First-principles data

* Zn5K2As4(010) slab in Cmcm, no. 63: DFT (r2SCAN) (remark: perhaps lowered by a distortion) surface energy 0.49 J/m2
* AlMg3Sm4(11-20) slab in R-3m, no. 166: DFT (r2SCAN) surface energy 1.01 J/m2
* ZrBi8Lu7O32(101) slab in I222, no. 23: DFT (r2SCAN) surface energy 1.10 J/m2
* GaSc18Y8N27(20-21) slab in P3m1, no. 156: DFT (r2SCAN) surface energy 1.44 J/m2
* CsTmCdSe3 in Cmcm, (150) surface: r2SCAN+rVV10 surface energy 0.44 J/m2
* Hf2CdN3(203) slab in Pnma, no. 62: DFT (r2SCAN) surface energy 0.98 J/m2
* In2ZnAg2S5(312) slab in Cm, no. 8: DFT (r2SCAN) surface energy 0.46 J/m2
* SrAlSiH in P3m1, (0001) surface: DFT (r2SCAN) (remark: may be polar) surface energy 0.80 J/m2
* Sc2SrO4(410) slab in Pnma, no. 62: DFT (r2SCAN) surface energy 1.39 J/m2
* Zr3SiC2(10-10) slab in P63/mmc, no. 194: DFT (r2SCAN) surface energy 1.84 J/m2
* CuErGe(10-13) slab in P63mc, no. 186: DFT (PBEsol) surface energy 1.56 J/m2
* AcAs5 in P21/m, (110) surface: DFT (r2SCAN) surface energy 0.43 J/m2
* ordered Cd0.2Zn0.8O(50-2) slab in Cc, no. 9: DFT (r2SCAN) surface energy 1.10 J/m2
* Sc3RuSi3 in Pnma, (102) surface: r2SCAN+rVV10 surface energy 1.90 J/m2
* IrNiMg(121) slab in Imma, no. 74: r2SCAN+rVV10 surface energy 2.22 J/m2
* HgBiAs in P3m1, (0001) surface: r2SCAN+rVV10 surface energy 0.44 J/m2